Computed values

## Cs2Al2As2S in C2/m, at 8 GPa
B3LYP results
calculated smallest direct gap: 3.017 eV

## ScBiO3 in Cc, +3% biaxial strain in the (001) plane, other dimensions held
PET-OMAD-S (machine-learned potential) results
remark: without LO-TO splitting
highest zone-center phonon: 611 cm-1